## MgTe (#166), uniaxial [11-20] strain of +1%
vdW-DF results
remark: without LO-TO splitting
ω$_{max}$(Γ): 241 cm⁻¹